Computed values

| formula | symmetry | method | result |
|---|---|---|---|
| Li3Y(BO3)2 | P21/c | DFT (r2SCAN) | electron mass (along b) 0.61 m_e; electron mass (at 5° from the normal to the bc plane) 0.65 m_e; electron mass (at 5° from c) 0.77 m_e |
| NpCl2F2 | P-1 | r2SCAN+rVV10 | electron mass (at 19° from [110]) 43 m_e; electron mass (at 18° from a) 46 m_e |
| 2H-GaAgO2 | - | DFT (r2SCAN) | electron mass (in the ab plane) 0.48 m_e; electron mass (along c) 0.24 m_e |
| gamma-chlorpropamide (C10H13ClN2O3S) | - | r2SCAN+rVV10 | electron mass (along a) 2.6 m_e; electron mass (along b) 8.2 m_e; electron mass (normal to the ab plane) 37 m_e |
| Ga2Y4O9 | P21/c | DFT (r2SCAN) | electron mass (along b) 0.48 m_e; electron mass (along a) 0.50 m_e; electron mass (normal to the ab plane) 0.52 m_e |
| AcCsGeS4 | P21/m | r2SCAN+rVV10 | electron mass (along b) 0.46 m_e; electron mass (at 19° from [10−1]) 0.84 m_e; electron mass (along [101]) 2.2 m_e |
| IrPdBa2O6 | C2/m | DFT (r2SCAN) | electron mass (along b) 13 m_e; electron mass (at 17° from [10−1]) 14 m_e |
| Zn2RaP2 | I4/mmm | DFT (r2SCAN) | electron mass (in the ab plane) 0.20 m_e; electron mass (along c) 1.1 m_e |
| RuSc3Na4O8 | R-3m | DFT (r2SCAN) | electron mass (in the ab plane) 8.5 m_e; electron mass (along c) 24 m_e |
| Pb2BaO2Te | P21/m | r2SCAN+rVV10 | electron mass (at 7° from c) 0.23 m_e; electron mass (at 7° from the normal to the bc plane) 1.0 m_e; electron mass (along b) 1.6 m_e |
| SnSiO3 | P2/c | DFT (r2SCAN) | electron mass (along b) 0.71 m_e; electron mass (at 15° from the normal to the ab plane) 2.3 m_e; electron mass (at 15° from a) 7.3 m_e |
| ZrPbTl2Se4 | C2/c | r2SCAN+rVV10 | electron mass (at 31° from a) 0.25 m_e; electron mass (along b) 0.35 m_e; electron mass (at 31° from the normal to the ab plane) 0.56 m_e |